Calculated properties

Formula, Space group, Case, Functional, Remark, Valence band maximum below the vacuum level [eV]
CaMgO2, Pmmn, (010) surface, DFT-r2SCAN, -, 4.58
ErAgTe2, P-421m, (001) surface, r2SCAN+rVV10, 4f levels left out, 5.36